Calculated properties

ordered Hf0.5Zr0.5O2 in Pc, Cr-for-Hf substitution, polar orthorhombic phase, Hf and Zr in alternate (001) planes, charge +1, spin 1/2, about C1 symmetry, nucleus: Zr with 7 O at 2.03 to 2.30 Å, 3.33 Å from the atom with the most spin by DD-PBE0 on HSE06 geometries (remark: may be spin-contaminated) => spin density integrated over the atom's Voronoi cell 0.005 electrons